We ran r²SCAN+U+rVV10 on VBr₃ (P1̄, No. 2) (remark: the magnetic order is undecided) and found that its largest local moment is 1.86 μB, its saturation magnetization is 0.21 T and its magnetic energy difference ΔE = E_other − E_FM (lowest-energy other order) is 0.0 meV per magnetic atom. When the (101̄0) WAl₅ surface (P6₃22, No. 182) is calculated with DFT (r2SCAN), the surface formation energy is 1.71 J/m^2. We ran revTPSS on Fᵢ in Mg₂Pt₆B (P4/mmm, No. 123) and found that its E_b of one added F atom is 1.50 eV, its relaxation volume Ω_rel of an interstitial fluorine atom is 8.3 Å^3 and its change in total magnetization of the cell upon insertion of one F atom is 0.00 μB. We ran DFT (r2SCAN) on V_Cd⁰ in Cd₅OS₄ (I4̄m2, No. 119) and found that its change in net spin moment caused by a single vacancy is 0.00 μB.